First-principles data

1. Zr2TiN3 (P2/m): PW91 E_f -1.96 eV atom⁻¹
2. boron nitride, 2D sheet, +1% in-plane biaxial strain: Tersoff (force field) frequency of the lowest Γ-point optical mode (negative values denote imaginary frequencies) 888.7 cm-1